DFT results

We ran hybrid DFT (HSE06) on La on Mo's site in 2H-MoSe2 in P63/mmc (remark: the carriers may be the host's own; less sure for a partly filled d or f shell; not checked against measurements) and found that its double acceptor level (2-/-) above Ev is 0.79 eV and its double acceptor level (2-/-) below Ec is 0.63 eV.

When rhodium at an interstitial site in monoclinic hafnium oxide in P2_1/c (spin state with total moment 0 μB for defect charge +1 and 1 μB for defect charge 0) is calculated with DD-r²SCAN (remark: one charge is never the lowest (negative U)), the donor level (0/+) above Ev is 4.90 eV and the donor level (0/+) below Ec is 1.68 eV.

We ran r²SCAN with HSE06 band edges on a tantalum-on-hafnium substitution in orthorhombic HfZrO4 (HZO) in Cmmm (remark: spin-orbit coupling matters here, and is left out; less sure for a partly filled d or f shell; the host's gap may be too narrow; this method missed its lab check) and found that its donor level (0/+) above Ev is 4.44 eV and its donor level (0/+) below Ec is 0.86 eV.

When tungsten at an interstitial site in 2H-molybdenum disulfide in P6_3/mmc is calculated with r²SCAN+rVV10 with HSE06 band edges (remark: a lower state may be missing; spin-orbit coupling matters here, and is left out; less sure for a partly filled d or f shell; a charge may not be stable), the donor level (0/+) above Ev is 1.03 eV, the donor level (0/+) below Ec is 0.45 eV, the acceptor level (-/0) above Ev is 1.08 eV, the acceptor level (-/0) below Ec is 0.39 eV, the double acceptor level (2-/-) above Ev is 1.35 eV and the double acceptor level (2-/-) below Ec is 0.13 eV.

We ran hybrid DFT (HSE06) on F_ad on free-standing ML 2H-WS2 (remark: such values missed their lab check) and found that its donor level (0/+) above Ev is 0.65 eV, its donor level (0/+) below Ec is 1.71 eV, its vacuum-aligned ε(+1/0) is -5.46 eV, its acceptor level (-/0) above Ev is 1.28 eV, its acceptor level (-/0) below Ec is 1.08 eV and its vacuum-aligned ε(0/-1) is -4.83 eV.

As measured, CdSe (P63mc) has a defect level above the valence band of 0.64 eV (for Cr, donor (0/+), substitutional on cation site). We ran DD-RSH-CAM on Cr on Cd's site in wurtzite CdSe in P63mc (remark: spin-orbit coupling matters here, and is left out; less sure for a partly filled d or f shell; this method missed its lab check) and found that its donor level (0/+) above Ev is 0.22 eV and its donor level (0/+) below Ec is 1.88 eV.

We ran DFT (r2SCAN) on the vacancy–boron complex (Vac_C–B_C) in diamond (carbon) (global-minimum configuration found for each charge state) and found that its donor level (0/+) above Ev is 0.44 eV, its pressure coefficient of the energy separation from the VBM up to the (+1/0) level is 0 meV/GPa and its pressure coefficient of the depth of the (+1/0) charge transition level below the conduction band edge is 6 meV/GPa.

We ran rev-vdW-DF2 on In_ad on free-standing ML 2H-WSe2 (remark: such values missed their lab check) and found that its donor level (0/+) above Ev is 1.04 eV, its donor level (0/+) below Ec is 0.56 eV, its vacuum-aligned ε(+1/0) is -4.27 eV, its acceptor level (-/0) above Ev is 1.84 eV, its acceptor level (-/0) below Ec is -0.24 eV and its vacuum-aligned ε(0/-1) is -3.48 eV.

We ran DD-RSH-CAM on a substitutional iodine atom in silicon-I and found that its double donor level (+/2+) above Ev is 0.34 eV, its double donor level (+/2+) below Ec is 0.75 eV, its donor level (0/+) above Ev is 0.96 eV and its donor level (0/+) below Ec is 0.12 eV.

We ran G0W0 from r²SCAN + r²SCAN relaxation energies on interstitial As in Si2CN4 in Aea2 (remark: a lower state may be missing; the carriers may be the host's own; a charge may not be stable; the host's gap may be too narrow; not converged with the cell's size; not checked against measurements) and found that its double acceptor level (2-/-) above Ev is 5.17 eV.

When a chlorine-on-selenium substitution in orthorhombic GeAsSe in Pnna is calculated with hybrid DFT (HSE06) (remark: a charge may not be stable; this method missed its lab check), the donor level (0/+) above Ev is 1.56 eV, the donor level (0/+) below Ec is 0.75 eV, the acceptor level (-/0) above Ev is 1.57 eV and the acceptor level (-/0) below Ec is 0.74 eV.

When Sb on Se's site in As2Se3 in C2/m (on the 4i site with 3 As neighbours at a mean 2.58 Å) is calculated with r²SCAN+rVV10 with HSE06 band edges (remark: a charge may not be stable; this method missed its lab check), the transition level (+/3+) above Ev is 0.25 eV and the transition level (+/3+) below Ec is 0.81 eV.

When B on Ga's site next to a vacancy of Ga in wurtzite GaN in P63mc (net spin 1 μB at charge +2 and 0 μB at charge +1, in a metastable form at charge +1) is calculated with DD-r²SCAN (remark: the same atoms are lower as another defect; the spin is unsure; may be a broken-symmetry spin state), the double donor level (+/2+) above Ev is 0.86 eV and the double donor level (+/2+) below Ec is 2.83 eV.

When an antimony-on-germanium substitution in hexagonal germanium dioxide is calculated with G0W0 from r²SCAN + r²SCAN relaxation energies (remark: the host's gap may be too narrow; not converged with the cell's size; not checked against measurements), the transition level (-/+) above Ev is 4.43 eV.

We ran DD-RSH-CAM on a cadmium-on-carbon substitution in 3C-silicon carbide (remark: a lower state may be missing) and found that its triple donor level (2+/3+) above Ev is 1.19 eV, its triple donor level (2+/3+) below Ec is 1.25 eV, its double donor level (+/2+) above Ev is 1.54 eV, its double donor level (+/2+) below Ec is 0.90 eV, its donor level (0/+) above Ev is 2.26 eV and its donor level (0/+) below Ec is 0.18 eV.

We ran DFT (r2SCAN) on interstitial boron in zinc-blende boron nitride (global-minimum configuration found for each charge state) (remark: not checked against measurements) and found that its donor level (0/+) above Ev is 3.04 eV, its pressure coefficient of the energy separation from the VBM up to the (+1/0) level is 9 meV/GPa and its pressure coefficient of the depth of the (+1/0) charge transition level below the conduction band edge is -5 meV/GPa.

Experimentally, InP (F-43m) has a defect level above the valence band of 31 meV (for Si, acceptor, approximate, deduced from luminescence). We ran hybrid DFT (HSE06) on a silicon-on-phosphorus substitution in zinc-blende indium phosphide (global-minimum configuration found for each charge state) and found that its acceptor level (-/0) above Ev is 0.17 eV, its pressure coefficient of the energy separation from the VBM up to the (0/-1) level is -4 meV/GPa and its pressure coefficient of the depth of the (0/-1) charge transition level below the conduction band edge is 92 meV/GPa.

When a cerium-on-silicon substitution in α-quartz silica in P3_221 is calculated with r²SCAN with HSE06 band edges (remark: less sure for a partly filled d or f shell; the carriers may be the host's own; a charge may not be stable; the host's gap may be too narrow; not checked against measurements), the donor level (0/+) above Ev is 0.91 eV and the donor level (0/+) below Ec is 6.89 eV.

We ran DD-RSH-CAM on an antimony-on-silicon substitution in alpha-silicon nitride in P31c (6c site, 4-fold coordinated by nitrogen, average site–N distance 1.74 Å) (remark: this method missed its lab check) and found that its transition level (-/+) above Ev is 3.96 eV and its transition level (-/+) below Ec is 3.29 eV.

We ran HISS on an yttrium-on-lanthanum substitution in hexagonal lanthanum oxide (spin state with total moment 0 μB for defect charge 0 and 1 μB for defect charge -1) (remark: the host itself traps this carrier about as well; this method missed its lab check) and found that its acceptor level (-/0) above Ev is 5.79 eV and its acceptor level (-/0) below Ec is 0.10 eV.

We ran DD-RSH-CAM on manganese at an interstitial site in zinc-blende GeSi in F-43m (remark: a lower state may be missing; a less sure level; less sure for a partly filled d or f shell; this method missed its lab check) and found that its double donor level (+/2+) above Ev is 0.73 eV and its double donor level (+/2+) below Ec is 0.28 eV.

We ran DD-RSH-CAM on a lanthanum-on-yttrium substitution in cubic yttrium oxide (substitutional site 8a, coordination number 6 with O ligands, mean bond length at the site 2.28 Å) (remark: less sure for a partly filled d or f shell; the carriers may be the host's own; a charge may not be stable; the host's gap may be too wide) and found that its acceptor level (-/0) above Ev is 6.37 eV and its acceptor level (-/0) below Ec is 0.72 eV.

We ran hybrid DFT (HSE06) on N occupying the oxygen site in amorphous 10:1:1 In-Ga-Zn oxide (on O site, pre-defect bond distances to Ga/In/In = 1.87/2.19/2.31 Å) (remark: a learned potential made the glass; not checked against measurements, and a related check on crystals missed; one site in one model) and found that its transition level (-/+) above Ev is 1.70 eV.

We ran DD-RSH-CAM on titanium at an interstitial site in cubic In4AsP3 in P-43m (alloy with an ordered atomic arrangement) (remark: a lower state may be missing; less sure for a partly filled d or f shell; this method missed its lab check) and found that its triple donor level (2+/3+) above Ev is 0.38 eV and its triple donor level (2+/3+) below Ec is 0.80 eV.

We ran rev-vdW-DF2 on interstitial Cu inside the layer in free-standing monolayer InSe (remark: a shallow level, mostly set by the cell's size; depends on the cell's size; the same atoms are lower as another defect; its spin or shape changed in this method; such values missed their lab check) and found that its donor level (0/+) above Ev is 1.09 eV, its donor level (0/+) below Ec is 0.37 eV and its vacuum-aligned ε(+1/0) is -5.06 eV.

We ran G0W0 from r²SCAN + r²SCAN relaxation energies on carbon at an interstitial site in monoclinic Al7BN8 in Cm (alloy with an ordered atomic arrangement) (remark: a lower state may be missing; the host's gap may be too narrow; not converged with the cell's size; not checked against measurements) and found that its transition level (0/2+) above Ev is 2.87 eV, its acceptor level (-/0) above Ev is 3.91 eV and its double acceptor level (2-/-) above Ev is 4.11 eV.

When a rhenium-on-gallium substitution in monoclinic InGaZnO4 (IGZO) in P2/m (ordered-cation model, N↑ − N↓ equivalent to 0 μB at q = +4 and 1 μB at q = +3) is calculated with DFT (r2SCAN) (remark: one charge would lose its carrier to a band; this method missed its lab check), the transition level (3+/4+) above Ev is -0.17 eV and the transition level (3+/4+) below Ec is 1.96 eV.

When an added Sb atom in organosilicate glass (SiCOH), methyl-to-silicon ratio 2:3 (lowest-energy site per supercell, averaged over supercells) is calculated with HSE06 on r²SCAN geometries (remark: not checked against measurements; the glass is a bond-switching model), the double donor level (+/2+) above Ev is 1.02 eV, the donor level (0/+) above Ev is 3.16 eV and the acceptor level (-/0) above Ev is 5.39 eV.

When N occupying the oxygen site in amorphous 2:1:1 In-Ga-Zn oxide (O site, d(Ga–O) = 1.83, 1.84 Å and d(Zn–O) = 2.03 Å in the defect-free cell) is calculated with DFT (r2SCAN) (remark: a learned potential made the glass; not checked against measurements, and a related check on crystals missed; one site in one model), the transition level (-/+) above Ev is 0.78 eV.

We ran G0W0 from r²SCAN + r²SCAN relaxation energies on nickel at an interstitial site in rhombohedral Pb2ZrTiO6 (PZT 50/50) in R3m (remark: a lower state may be missing; less sure for a partly filled d or f shell; the host's gap is unsure; not converged with the cell's size; not checked against measurements) and found that its transition level (3+/4+) above Ev is 0.74 eV, its triple donor level (2+/3+) above Ev is 1.14 eV, its double donor level (+/2+) above Ev is 2.38 eV and its donor level (0/+) above Ev is 3.34 eV.

When Sb adatom on freestanding monolayer 1T-HfSe2 is calculated with hybrid DFT (HSE06) (remark: depends on the cell's size; a charge is only barely stable; such values missed their lab check), the acceptor level (-/0) above Ev is 1.30 eV, the acceptor level (-/0) below Ec is 0.06 eV and the vacuum-aligned ε(0/-1) is -4.84 eV.

We ran dielectric-dependent range-separated hybrid r²SCAN on free-standing 2H-MoTe2 monolayer containing Hf_Mo beside V_Te (remark: such values missed their lab check) and found that its double acceptor level (2-/-) above Ev is 1.51 eV, its double acceptor level (2-/-) below Ec is 0.39 eV and its vacuum-aligned ε(-1/-2) is -3.88 eV.